Calculated properties

amorphous 4:1:1 indium-gallium-zinc oxide, In atom (neighbours O at 2.08, 2.08, 2.12, 2.13 and 2.34 Å; nearest metal In at 2.94 Å; 2.32 Å from the defect) at an O vacancy (charge +2; the missing O was bonded to 3 In; nearest metals In at 2.3 Å, In at 2.4 Å, In at 2.8 Å, In at 3.6 Å and In at 3.6 Å) by HSE06 on r2SCAN geometries (remark: such values missed their lab check, which had only other elements; a learned potential made the glass; includes a lasting rearrangement of the glass) => quadrupole coupling constant C_Q of ¹¹⁵In 295 MHz, asymmetry parameter η of the electric field gradient tensor 0.06
zinc-blende GaP [F-43m], Mg on Ga's site next to a vacancy of Ga, in its lowest form at each charge by DD-r2SCAN (remark: the pair may not be bound; not checked against measurements) => (3-/2-) charge transition level above the VBM 1.29 eV, pressure coefficient of the (-2/-3) transition level relative to the valence band maximum 45 meV/GPa, d[E_C − ε(-2/-3)]/dP -63 meV/GPa
cubic ZnTe, Pd interstitial defect by HSE06 hybrid DFT (remark: a lower state may be missing; a further charge may be stable; this method missed its lab check) => highest stable charge state 1 e, lower limit of the stable charge states 0.00 e
hexagonal 2H-WS₂ (P63/mmc) with W sites 4.17% occupied by Mo (7.7×10²⁰ dopants/cm³), bulk layered crystal, periodic array of neutral dopants, at the undoped r2SCAN+rVV10 lattice, site symmetry -6m2 by r2SCAN+rVV10 (remark: not checked against measurements) => mean radius R_1 of the first coordination shell of Mo 2.411 Å, Mo off-center displacement 0.00 Å, average first-nearest-neighbor (1NN) distance at the host site prior to substitution 2.409 Å
one Zr atom filling a single Co vacancy 0.1 Å beneath the Co/Si-terminated (100) facet of CoSi by rev-vdW-DF2 (remark: this method missed its lab check on pure metals) => impurity segregation energy, E(this site) − E(same site type 4.3 Å deep) -2.62 eV
zircon-type ZrSiO₄, defect pair of an O-site vacancy and La replacing Zr, in its lowest form at each charge by DD-r2SCAN (remark: not checked against measurements) => lowest principal elastic dipole moment at charge +1 and E_F = E_v (positive sign: defect expands the lattice) 16.4 eV, elastic dipole P_mid (intermediate eigenvalue, positive for outward expansion of the crystal), charge +1, E_F = VBM 17.0 eV, largest principal value of the elastic dipole tensor in charge state +1 with the Fermi level at the VBM (positive for lattice expansion) 30.3 eV
SiH₃/Rh(111) precovered with hfac at a density of 1.3 nm⁻², 1.57 nm² cell, hfac: hexafluoroacetylacetonate by rev-vdW-DF2 (remark: this method missed its lab check on clean surfaces) => formation energy w.r.t. SiH₄(g) + H₂(g) -2.40 eV
β-Ga₂O₃, defect pair of Zr replacing Ga and Li replacing Ga, in its lowest form at each charge by HSE06 hybrid DFT (remark: the supercell may bias an open shell's anisotropy; its two charges lie on unlike sites or axes; not checked against measurements) => defect level E(0/-1) − E_v, hydrostatic strain with ΔV/V₀ = -1.5% 1.230 eV, defect level E(0/-1) − E_v, hydrostatic strain with ΔV/V₀ = +1.5% 1.150 eV, defect level E(0/-1) − E_v, (001) biaxial strain of -2% 1.117 eV, defect level E(0/-1) − E_v, (001) biaxial strain of +2% 1.167 eV, CTL (0/-1) referenced to the valence band edge at -1% strain, uniaxial loading along [100] 1.168 eV, CTL (0/-1) referenced to the valence band edge at +1% strain, uniaxial loading along [100] 1.208 eV
amorphous GaZnO_x (Ga/Zn = 1/2), H atom (neighbours Ga at 1.62 Å (which has 3 O), Zn at 1.97 Å (3 O); nearest O at 2.76 and 2.85 Å) at an O vacancy holding one H (charge 0; as H on metal; the missing O was bonded to 1 Ga and 3 Zn; nearest metals Ga at 2.0 Å, Zn at 2.0 Å, Zn at 2.3 Å, Zn at 2.4 Å and Ga at 3.6 Å) by r2SCAN meta-GGA (remark: a learned potential made the glass; this form is never the stable one in HSE06) => s-channel spin population in the atom's projector augmented-wave sphere 0.010 electrons
clean AlN(101̄0), N atom (in C9H24HfN3; bonded to 2 C and Hf, and to Al of the surface; one of 2 alike) of reacted Hf(NEtMe)4 (split into C9H24HfN3 (on Al and N) and C3H8N (on Al)), coverage 0.59 per nm² by r2SCAN+rVV10 (remark: other products may be lower) => distance from N to its nearest bonded C neighbour 1.47 Å, length of the longest nitrogen–carbon bond 1.48 Å, bond length d(N-Hf) 2.35 Å, N(adsorbate)-Al(surface) bond distance 1.92 Å, Δz above the uppermost heavy atom of the adsorbate-free surface 1.9 Å
amorphous InGaZnO4 with 6.9 OH per nm², band of the bend of OH bonded to Ga and In (mixed with the W-F stretch of F bonded to W; the 4th highest in wavenumber of 4 such; one mode per cell) at the reacting site after the step O-H* + O-WF5* → (O)2WF4* + HF (earlier: WF6 binds at O-H and loses F as HF), 1.2 nm² cell by r2SCAN+rVV10 (remark: such values missed their lab check in r2SCAN+rVV10; one small patch, and a learned potential made the glass; the product may have lower forms) => harmonic wavenumber 602 cm^-1
TiAlN2 [I41/amd], Cd on N's site, an ordered alloy by PBEsol on r2SCAN geometries (remark: not checked against measurements) => dissolution energy of Cd with bulk Cd and N₂ as reference states 12.15 eV
gas-phase dissociative electron attachment e⁻ + NbF5(NMe3) → NbF4(NMe3)⁻ + F by PBE0-D3(BJ)//ωB97X-D3(BJ) (remark: not checked against measurements) => thermochemical threshold E_th(0 K) 4.64 eV
amorphous InGaO_x (In/Ga = 1/1), O atom (neighbours In at 2.04 Å (which has 5 O), In at 2.06 Å (6 O), In at 2.10 Å (5 O); 2.69 Å from the defect) at an O vacancy (charge 0; the missing O was bonded to 3 In and 1 Ga; nearest metals In at 1.7 Å, Ga at 1.8 Å, In at 2.2 Å, In at 2.6 Å and Ga at 3.0 Å) by LAK with a full core hole on r2SCAN geometries (remark: such values missed their lab check; a learned potential made the glass) => O K-edge absorption onset shift relative to the same atom without the defect -0.26 eV, ΔE_centroid (O K-edge XAS, relative to the same atom without the defect) 0.22 eV
bare copper (111) substrate, gain peak (mostly the N-C stretch of C bonded to two C and N) in the infrared difference spectrum (after less before, reacting groups only, field normal to the surface, 20 cm-1 line width) of the step aniline → NHPh* + H* (aniline dissociates at a bond to H), 0.9 nm² cell by r2SCAN+rVV10 (remark: not checked against measurements; the product may have lower forms) => IR intensity gain per cell, expressed as a single line of equal peak height 1.9 km/mol
aqueous cleavage of the Ga-O bond of Ga(OH)2(H2O)-OZn(OH)(H2O)2 (a cluster model of an oxide of In, Ga, Zn or Sn, such as IGZO or ITO) by H2O2 (keeping its O-O bond), 3 further explicit waters, etchant at 1 mol/L, a path on which the metal first binds the new group by B3LYP-D4/C-PCM (remark: this method missed its lab check; the metal has fewer neighbors than in many solids, so may react far more easily than its film; the metal may hold too few waters; ωB97M-V's barriers on metals are below measured ones; forms with a further bridge, which can be much lower, were left out) => Gibbs free energy increase at 25 °C between the two points that define the ωB97M-V barrier 51.3 kJ mol⁻¹
N₂O on non-crystalline HfO₂ with 6.7 F per nm², coverage 0.84 per nm², intact by r2SCAN+rVV10 (remark: one small patch, and a learned potential made the glass; the surface is metastable, as it has a lower form) => surface preparation energy (distortion to the adsorption geometry) 0.07 eV, adsorbate contribution to the deformation energy 0.01 eV, interaction term of the adsorption energy, with adsorbate and surface in their deformed geometries -0.68 eV, nonlocal dispersion contribution to the adsorption energy -0.15 eV, adsorption ΔZPE 0.03 eV, harmonic wavenumber of the highest-frequency adsorbate mode 2377 cm^-1
rutile (TiO₂), vanadium replacing Ti, charge 0, spin 1/2, about C2v symmetry, nucleus: Ti with 6 O at 1.90 to 2.01 Å, 2.92 Å from the atom with the most spin, mean of 2 alike by DD-PBE0 on HSE06 geometries (remark: its structure isn't quite that of the measured centre) => Voronoi atomic spin population ρ 0.008 electrons
monoclinic P21/c ZrO₂ with 12.5% cation-site Y doping and 3.12% of O sites vacant for charge compensation, clamped to the polar phase's (001) plane at +2% biaxial strain, in its own lowest orientation, one quasi-random Zr28Y4O62 cell by r2SCAN+rVV10 (remark: not checked against measurements; a more distorted form of the stress-free polar phase is lower) => relative energy (polar Pca2_1 film = 0) -59.8 meV per formula unit
amorphous In-Ga-Zn oxide (In:Ga:Zn = 5:1:3), O atom (bonded to 3 In; 2.68 Å from the defect) at an O vacancy (charge +2; the missing O was bonded to 2 In and 2 Zn; nearest metals In at 2.1 Å, Zn at 2.4 Å, In at 2.6 Å, Zn at 2.8 Å and Zn at 2.8 Å) by HSE06 on r2SCAN geometries (remark: such values missed their lab check; a learned potential made the glass; includes a lasting rearrangement of the glass) => C_Q(¹⁷O) 4.94 MHz
β-Ga2O3 (C2/m) with Pb on 8.33% of the Ga sites (3.2×10²¹ cm⁻³), periodic array of neutral dopants, site beside 6 O, at the undoped r2SCAN lattice, site symmetry m by r2SCAN meta-GGA (remark: not checked against measurements) => mean lattice strain Δa/a on cell relaxation 1.520 %, linear strain along a after variable-cell relaxation 1.298 %, free-cell lattice strain along b 2.153 %, strain along a×b on full cell relaxation 1.110 %, lattice strain Δa/a_0 normalised by the number of dopant atoms per unit volume 4.79 Å^3, theoretical strain-only band gap change ΔE_g on doping -0.363 eV
Pd(111) + 5.1 Cl/nm² (adsorbed on the bare surface), 0.79 nm² cell by r2SCAN+rVV10 (remark: from a provisional projection; its electronic state is in doubt; r2SCAN+rVV10's magnetism here may be an artefact) => initial mean ICOHP of intact Pd–Pd backbonds, surface Pd later bonded to 1 added Cl -0.91 eV, mean ICOHP of remaining palladium–palladium back bonds after the modification at surface Pd attached to 1 added Cl -0.84 eV
Cu3Al [Pmmn], free-standing 0.63 nm diameter [100] nanowire, with the a axis shorter than b, 11 atoms per repeat, as Al3Cu8 by RPBE on rescaled r2SCAN geometries (remark: not checked against measurements) => excess energy with respect to bulk at 0 K with metallic aluminum as the reference for surplus atoms 0.716 eV/atom, nominal-area surface energy γ (0 K, excess atoms at the chemical potential of bulk Al metal) 1.44 J m⁻²
wurtzite-type Al₀.₆₇Sc₀.₃₃N(0001) capacitor with Ti-terminated TiN(111) electrodes at zero bias, 8 cation planes thick, ordered alloy with zigzag chains of the rarer cation, rock-salt TiN strained to fit the film, abrupt single-domain model, with Hf in place of all the outermost cations at its top interface, polarized away from the top interface, at the interface that the polarization points away from by r2SCAN+rVV10 (remark: not checked against measurements; the electrode is strained by up to 5.6%) => vertical distance between the outermost film cations and the electrode's surface plane 2.71 Å, rumpling of the electrode's first atomic plane 0.02 Å, Bader charge per unit area of the electrode half nearer the interface 7.66 e/nm², mean N Bader charge (outermost N sites of the film) -1.83 e, maximum N–cation rumpling at the film's termination (positive for N outward) 1.36 Å
cubic Y2O3 [Ia-3], Cl on O's site, charge -1, spin 1, about C1 symmetry, nucleus: Y with 6 O at 2.23 to 2.37 Å, 3.53 Å from the atom with the most spin, mean of 2 alike by PBEsol on HSE06 geometries => Voronoi atomic spin population ρ 0.135 electrons
one Pb atom on free-standing graphene with a six-atom hole (one ring) whose 6 rim atoms each carry one F by HSE06+rVV10 on r2SCAN+rVV10 geometries (remark: the same calculation in r2SCAN+rVV10 missed its lab check; a lower state that displaces an atom of the sheet isn't counted) => E_b at the lowest-energy site, relative to the free atom (positive = bound) 0.54 eV, ΔE_min (ref. adatom on pristine sheet) -0.08 eV
Mg at the Mo(110)/TaN(0001) coincidence interface with Ta-terminated WC-type TaN, substituting on the most compressed Mo site, one solute atom per 1.05 nm², matched at 15:14 surface cells, rotated by 0.4°, TaN strained by 1.4% and -0.7% by r2SCAN meta-GGA (remark: not checked against measurements; an idealized interface, with no sites tried inside the TaN) => segregation energy relative to a substitutional site in bulk Mo (negative = favorable segregation) 0.26 eV
bare Mo(110), ordered monolayer of the alcohol C4H10O (R-OH → RO* + ½ H2, R = butyl), 4.77 molecules per nm², 1 per cell by rev-vdW-DF2 (remark: this kind of calculation missed its lab check) => z_max(molecules) − z_max(uncoated surface), excluding H atoms 5.7 Å
c-Si, defect pair of an O interstitial defect and a substitutional Al dopant, net spin 0 μB at charge +1 and 1 μB at charge 0 by DD-r2SCAN (remark: one charge is never the lowest (negative U); one vibration describes it poorly; from an extrapolated curve; such barriers missed their lab check, and real ones can be far lower) => classical electron-capture energy barrier from the crossing of the configuration-coordinate curves, initial charge +1 0.00 eV, Marcus-theory energy barrier to electron capture, initial charge +1 0.01 eV, hole capture barrier from Marcus theory (initial charge state 0) 0.13 eV
SiO₂(101) (α-cristobalite, single SiOH: 4.9 nm⁻²), O atom (in C4H12NO3Si; bonded to O and C) of the adsorbed product of the step O-SiMe2(NMe2)* + O3 → O-SiMe(NMe2)(OOOMe)* (earlier: SiMe2(NMe2)2 binds at O-H and loses NMe2 as HNMe2), coverage 0.61 per nm² by HSE06 ΔSCF on r2SCAN+rVV10 geometries (remark: its lab check passed, but had no case like this; the product may have lower forms; less sure, as electrons probably drifted into a level that the hole pulls down) => O 1s core-level binding energy (CLBE, from the surface's pre-adsorption vacuum level, aligned to one measured peak) 539.56 eV, O 1s BE shift from the substrate signal 1.61 eV
amorphous In-Ga-Zn oxide (In:Ga:Zn = 3:2:1), In atom (neighbours O at 2.07, 2.17, 2.18 and 2.28 Å; H at 1.75 Å; nearest metal Ga at 3.22 Å; 1.75 Å from the defect) at interstitial H (charge -1; as H on metal; nearest metals In at 1.8 Å, Ga at 2.5 Å, Zn at 2.7 Å, In at 3.0 Å and Ga at 3.1 Å) by HSE06 on r2SCAN geometries (remark: such values missed their lab check, which had only other elements; a learned potential made the glass; usually not the lowest form at this charge) => quadrupole coupling constant C_Q of ¹¹⁵In -458 MHz, asymmetry parameter η of the electric field gradient tensor 0.38
step Al(CH₃)₃I* + Cu* -> Al(CH₃)₂I* + Cu(CH₃)* over Al/Cu-terminated η2-CuAl(001), axes b < c < a by harmonic transition-state theory on r2SCAN+rVV10//rev-vdW-DF2 (remark: the same calculation in rev-vdW-DF2 missed its lab check on barriers; the barrier may be too low, as DFT didn't follow the whole path) => log10 of the forward rate coefficient in s⁻¹ per surface site at 200 °C, for unit coverages of the reactants 10.5, log10 of the forward rate coefficient in s⁻¹ per surface site at 300 °C, for unit coverages of the reactants 11.0, log10 of the forward rate coefficient in s⁻¹ per surface site at 400 °C, for unit coverages of the reactants 11.3, log10 of the reverse rate constant in s⁻¹ at 300 °C, per site at unit coverages 2.0